Computed values

compound & symmetry & functional & Debye temperature from elastic constants [K] \\
\hline
CdZnSn$_{2}$O$_{6}$ & R3, No. 146 & DFT (PBEsol) & 366.2 \\